Simulation summary

According to r2SCAN+rVV10, a single Ta adatom at an A step (with a square microfacet) of Re(0001) has a nearest-neighbor Re distance at the step foot of 2.55 angstrom, a Bader charge at the step's foot of 0.75 e and an absolute value of the Hirshfeld magnetic moment at the step's foot of 0.00 μ_B.